Computed values

Q: What does HSE06 give for GdYSc2O6 in Pmn21?
A: The theoretical band gap is 6.24 eV.